Crystal  Case  Functional  Remark  ⁶⁷Zn quadrupolar coupling constant C_Q [MHz]
InGaZnO4 quenched into the amorphous state at 3 K ps⁻¹  Zn atom (bonded to 4 O at 1.92 to 2.02 Å), sample 1, generated by quenching, no defect introduced  r2SCAN with semicore states  such values missed their lab check; a learned potential made the glass  14.2